Simulation summary

Crystal; Space group; System; Theory; Remark; Result
a-In–Ga–Zn–O with cation ratio In:Ga:Zn = 2:3:1; -; "O atom (bonded to 2 Ga and 2 Zn; 3.09 Å from the defect) at interstitial H (charge +1; as a hydroxyl; nearest metals In at 2.5 Å, In at 2.6 Å, In at 2.8 Å, In at 2.9 Å and Ga at 3.1 Å)"; LAK on r2SCAN geometries; "such values missed their lab check; a learned potential made the glass"; electric quadrupole coupling constant C_Q of the O-17 nucleus 3.61 MHz
3C-CSi; #216; Co-on-Si substitution (CoSi), M_tot = 3 μ_B at q = 0, M_tot = 4 μ_B at q = -1, metastable state at q = 0; DD-r2SCAN + one-dimensional multiphonon theory with HSE06 coupling; "the spin is unsure; other routes probably dominate; such values missed their lab check badly, and real capture can be far faster"; electron capture cross-section σn at 300 K via direct multiphonon emission, defect charge q = 0 before capture 5e-23 cm²
Au on Si's site with added H near the interface of SiO2 on Si0.75Ge0.25(001) strained to Si; -; z = 3.6 Å into Si0.75Ge0.25, with z = 0 at interface 1; HSE06; "one site in one model; not checked against measurements"; E_bind(H) (isolated-atom reference, exothermic positive, EF = E_CBM of Si0.75Ge0.25) 1.90 eV
gas-phase dissociative ionization e⁻ + MnCp(CO)2(PH3) → MnCp(CO)2 + PH3⁺ + 2 e⁻; -; -; B2GP-PLYP-D3(BJ)//ωB97X-D3(BJ); "not checked against measurements; the double hybrid and the other functionals disagree; a ground state's spin is unsure; spin-contaminated"; minimum energy thermochemically required for the reaction at 0 K 12.48 eV
bare Ru(0001); -; ordered monolayer of the amine C18H39N (R-NH2 → RNH2*, R = octadecyl), 5.29 molecules per nm², 1 per cell; optB88-vdW on rev-vdW-DF2 geometries; "this kind of calculation missed its lab check; such changes were mostly too negative; noisy by about 0.05 eV"; coating-induced work function change -3.17 eV
interstitial Sc in organosilicate glass (SiCOH) with a CH3/Si ratio of 2/3; -; q = +1, EF = Eg/2 above the VBM, average of the lowest-energy sites of all cells; DD-PBE0 on r2SCAN geometries; "not checked against measurements; the glass is a bond-switching model"; solution energy relative to a free Sc atom -4.11 eV
GaAs (110) surface, bare before adsorption, with 4.4 × 10¹⁴ Br atoms/cm² adsorbed; -; removal of one surface atom as GaBr3(g), 1.35 nm^2 surface supercell; HSE06//r2SCAN+rVV10; "not checked against measurements; a rebuilt layer, which a real surface needn't reach; an upper bound"; energy required for removal at the least strongly held site found, any ligands being taken from the surface 2.61 eV
α-cristobalite SiO2(101) with 4.9 single silanols per nm²; -; band of the torsion of OH bonded to Si (one mode per cell) at the reacting site before the step Zn-O-H* + HfCl4 → Zn-O-HfCl3* + HCl (earlier: ZnMe2 binds at O-H and loses Me as CH4, then H2O replaces the grafted group's Me with OH, releasing CH4), 1.6 nm² cell; r2SCAN+rVV10; -; assigned motion's contribution to the vibrational band 78 %
surface reaction CF3C(O)2CHC(CF3)O_ads → CHC(CF3)O_ads + CF3C(O)O_ads over Rh(100); -; -; harmonic transition-state theory on optB88-vdW//rev-vdW-DF2; the same calculation in rev-vdW-DF2 missed its lab check on barriers; "200 °C forward rate constant, log10(k/s⁻¹) 7.7; 300 °C forward rate constant, log10(k/s⁻¹) 8.8; 400 °C forward rate constant, log10(k/s⁻¹) 9.5; log10 of the reverse reaction rate per site in s⁻¹ at unit coverages and 300 °C -1.1"
Mg-Si co-doped wurtzite Al0.75Sc0.25N with 2.08% Mg and 2.08% Si on the cation sites; -; fully relaxed, one Al34Sc12SiMgN48 SQS, uniform switching through the layered hexagonal (P6_3/mmc) structure; PBEsol; "the same calculation in r2SCAN+rVV10 missed its lab check; real films switch at far lower fields"; "intrinsic coercive field for forward switching, from the steepest slope of the energy path 13.7 MV/cm; Ec (intrinsic, max. path slope, backward) 13.0 MV/cm"
a-In–Ga–Zn–O with cation ratio In:Ga:Zn = 2:1:2; -; "O atom (bonded to 3 In and 1 Zn; 3.47 Å from the defect) at an O vacancy with one H 3.2 Å away (charge -1; as H on metal; the missing O was bonded to 1 In, 1 Ga and 2 Zn; the metals nearest to the vacant site are Ga at 1.5 Å, In at 1.9 Å, Zn at 2.2 Å, In at 3.0 Å and In at 3.6 Å)"; r2SCAN; "not checked against measurements; a learned potential made the glass; metals trap two of the electrons, and in HSE06 such forms are almost never as stable as charge +1; without the cell's charged background, about 0.2 eV higher per unit of positive charge; with the core hole its sign may differ"; "O 1s binding energy shift without final-state effects, relative to the O average in the defect-free film -0.20 eV; initial-state chemical shift of the O 1s XPS binding energy from the same atom's defect-free value -0.05 eV"
polar orthorhombic HfO2; #29; H–Ti defect pair (H_i–Ti_Hf), charge +2, C1 symmetry, local vibrational mode: the 2nd highest of 3, a bend or wag of H across its bond to O; r2SCAN; -; change in harmonic vibrational frequency on ¹⁸O labelling of one ¹⁶O lying 0.97 Å from the H of the defect -2.5 cm-1
beta-Ga2O3; #12; As-on-Ga substitution (AsGa), at the Ga site with 6 O neighbors (average distance 2.00 Å), spin moment 1 μB in the +1 charge state and 0 μB in the 0 charge state, with the +1 charge state in a metastable structure; DD-r2SCAN; one charge is never the lowest (negative U); "E(+/0) - E_VBM 3.33 eV; E_CBM - E(+/0) 2.21 eV"
monoclinic O2Zr; #14; N–Ge defect pair (NO–GeZr), ground-state configuration in each charge state; DD-r2SCAN; "its two charges lie on unlike sites or axes; not checked against measurements"; "E(+/-) - E_VBM 2.54 eV; ∂(ε(+1/-1) − E_VBM)/∂P 12 meV/GPa; pressure coefficient of the depth of the (+1/-1) charge transition level below the conduction band edge -10 meV/GPa"
SiH3(NMe2) adsorbed on bare β-Si3N4(10-10); -; coverage 0.76 per nm², reacted: split into SiC2H8N (on N) and H (on Si), 1 Si-H bond opened; rev-vdW-DF2//r2SCAN+rVV10; "not checked against measurements; other products may be lower"; reactive adsorption energy relative to the gas-phase molecule (negative = exothermic) -4.14 eV
hexagonal BN; -; B-site vacancy (VB), at the measured lattice, charge 0, spin 1/2, about C2v symmetry, nucleus: B with 3 N at 1.44 to 1.45 Å, 3.72 Å from the atom with the most spin, mean of 2 alike; HSE06; "may be spin-contaminated; in a test radical the isotropic part was over 25% off the all-electron value"; "principal ¹¹B hyperfine coupling constant of smallest magnitude 7.03 MHz; principal ¹¹B hyperfine coupling constant with the second-largest absolute value 7.55 MHz; largest-magnitude principal value of the ¹¹B hyperfine tensor 11.4 MHz; part of the ¹¹B hyperfine constant a_iso due to core-electron spin polarization -0.62 MHz"
the product complex of the gas-phase abstraction ReF6 + CH3 → ReF5 + CH3F; -; triplet; ωB97X-V; -; "distance between the Re and F atoms whose bond is broken in the reaction 2.18 Å; Mayer bond index of the Re-F bond that the reaction cleaves 0.27; separation of the carbon and fluorine atoms between which the reaction forms a bond 1.45 Å; Mayer bond order of the C–F bond formed in the reaction 0.71"
a-In–Ga–Zn–O with cation ratio In:Ga:Zn = 1:1:4; -; O atom (bonded to 1 In and 3 Zn at 1.92 to 2.30 Å), undefected host, quenched structure no. 5; HSE06 on r2SCAN geometries; "such values missed their lab check; a learned potential made the glass"; electric quadrupole coupling constant C_Q of the O-17 nucleus -2.05 MHz
gas-phase insertion Pt(CH3)3Cp + SiHCl → Pt(SiHClCH3)(CH3)2Cp; -; -; ωB97X-D3(BJ); -; "net atomic charge of Pt in the product from Hirshfeld population analysis 0.40 e; net atomic charge of Si in the product from Hirshfeld population analysis 0.23 e"
SnO2:Te (P42/mnm, 4.17% of the Sn sublattice, [Te] = 1.1×10²¹ cm⁻³); -; periodic dopants in the neutral charge state, lattice vectors of the r2SCAN-relaxed undoped host, spin-orbit effects omitted; HSE06 on r2SCAN geometries; "not checked against measurements; the conduction band edge is ill-defined"; "doping-induced shift of the lowest level of the split conduction band edge -1.336 eV; spectral weight of the lowest sublevel of the split CBM 44 %; change in energy on doping of the second-lowest level arising from the conduction band edge splitting 0.680 eV; fraction of conduction-band-edge spectral weight in the second lowest of the split levels 55 %"
freestanding (101)-oriented Hf0.5Zr0.5O2 thin film 8 cation layers thick, cut from the ferroelectric orthorhombic Pca2_1 phase; -; polar axis c, Hf and Zr in alternate planes, with 1 × (3 O replaced by 2 N) on each face per 37 Å² cell, faces named by its polarization as cut; r2SCAN+rVV10; "not checked against measurements; the film left that phase as it relaxed, and what it became depends on the search; the k-mesh can miss a band edge"; "ionisation energy EI on the P+ side 5.33 eV; ionisation potential at the negatively polarised face 5.27 eV; electron affinity E_vac − EC on the side with positive bound polarization charge 1.50 eV; electron affinity E_vac − EC on the side with negative bound polarization charge 1.44 eV; theoretical band-gap energy (counting any surface states) 3.8 eV"
Ti2AlC; P63/mmc; Re migration by the vacancy mechanism, on Al's site, paired with a vacancy of Al; optB86b-vdW on r2SCAN geometries; "not checked against measurements; activation energies built on it missed their lab check"; "in-plane migration barrier, (001) plane 0.72 eV; maximum saddle-point energy of the dopant-moving jumps, with the lowest dopant–vacancy pair as zero 0.72 eV"
single Mg adatom at an A step (with a square microfacet) of Ir(111); -; -; RPBE; the same calculation in r2SCAN+rVV10 missed its lab check on metal adatoms; E_ads(step foot) relative to the gas-phase atom (negative = exothermic) -3.249 eV
amorphous In-Ga oxide (In:Ga = 1:2); -; "O atom (bonded to 1 In and 2 Ga; 2.85 Å from the defect) (the lower in coupling of 2 such) at an O vacancy holding two H (charge +2; as one H on metal and a hydroxyl; the missing O was bonded to 3 Ga; nearest metals Ga at 2.0 Å, Ga at 2.1 Å, Ga at 2.3 Å, Ga at 2.8 Å and Ga at 3.1 Å)"; r2SCAN; "such values missed their lab check; a learned potential made the glass"; "electric quadrupole coupling constant C_Q of the O-17 nucleus 4.80 MHz; asymmetry parameter η of the electric field gradient tensor 0.24"